| compound | symmetry | functional | result |
|---|---|---|---|
| hexagonal CuYGe | P63/mmc | r2SCAN meta-GGA | mean Bader basin volume (Y) 15.6 Å³; mean Bader basin volume (Cu) 17.1 Å³; mean Bader basin volume (Ge) 24.7 Å³ |
| monoclinic CuLa6Se5 | C2/m | r2SCAN+rVV10 | unscreened plasma energy of free electrons 2.13 eV; least unscreened plasma energy over polarisations 1.91 eV; lowest plasmon 11.53 eV; plasmonic quality −ε1/ε2 at 633 nm 0.60; sunlight absorbed by an opaque piece 51 %; daylight through a 10 nm film 75 % |
| orthorhombic Pt3La2P | Fmmm | r2SCAN meta-GGA | width of hyperbolic range 0.00 eV; mean interband ε2 from 800 to 2500 nm 38 |
| monoclinic CeK3Sb2Te6 | C2/m | r2SCAN+rVV10 | net moment 0.08 μB/atom |
| monoclinic Au4Ba5 | P21/c | r2SCAN meta-GGA | nearest neighbours (Au–Au) 2.96 Å; nearest neighbours (Ba–Au) 3.28 Å |
| monoclinic Y6CSe5 | C2/m | r2SCAN meta-GGA | wavelength (dip in reflectance) 530 nm; reflectance (dip in reflectance) 13 % |
| Yb2(C3H2O6)3·6H2O | R32 | r2SCAN+rVV10 | bulk modulus 43 GPa |
| monoclinic LiSi2BO6 | P21 | r2SCAN meta-GGA | hole mass (at 25° from [101]) 20 m_e; hole mass (along b) 21 m_e; hole mass (at 24° from [10−1]) 48 m_e |
| rhombohedral ScLiCs2Cl6 | R-3m | r2SCAN + SOC | valence spin splitting 0.00 meV; valence spin splitting coefficient α 0.00 eV Å; conduction spin splitting 0.00 meV; conduction spin splitting coefficient α 0.00 eV Å |
| tetragonal Pt6RhV | P4/mmm | r2SCAN meta-GGA | states at the Fermi level 1.30 per eV per atom |
| tetragonal Al2Nb2Hf | P4/mbm | r2SCAN meta-GGA | reflectance (450 nm) 47 %; reflectance (550 nm) 45 %; reflectance (633 nm) 45 %; reflectance (650 nm) 45 % |
| tetragonal YCeO2I2 | P4mm | r2SCAN+rVV10 | sizes of spin moments (with spin-orbit coupling, Ce) 0.92 μB |
| orthorhombic Fe4Hf3P4 | Immm | r2SCAN meta-GGA | theoretical band gap with spin-orbit coupling 0.00 eV |
| monoclinic Rh6BSb2 | C2/m | r2SCAN meta-GGA | electrons per atom (filled shells, Sb 5p) 3.0; band centre from the Fermi level (filled shells, Sb 5p) -5.15 eV |
| triclinic InK3O3 | P-1 | r2SCAN meta-GGA | energy of formation -1.56 eV/atom |
| trigonal AgSbF6 | P-31c | r2SCAN + SOC | valence spin splitting 0.00 meV; valence spin splitting coefficient α 0.00 eV Å; conduction spin splitting 0.00 meV; conduction spin splitting coefficient α 0.00 eV Å |